optB88-vdW//rev-vdW-DF2 gives atomic Si adsorbed on Si-terminated hexagonal MoSi2(10-11) (remark: the same calculation in rev-vdW-DF2 missed its lab check) a formation energy (reference species: SiH4(g), H2(g)) of -0.45 eV.